crystal & case & functional & remark & reactive adsorption energy from the gas (negative if exothermic) [eV] \\
\hline
NO on Si(100)-(2×1) with each dimer atom capped by a single H & coverage 0.85 per nm², reacted: its N on 2 Si, inserted into a surface bond, and in the surface 1 Si-Si bond opened & ωB97M-V//r2SCAN+rVV10 & not checked against measurements; other products may be lower & -1.27 \\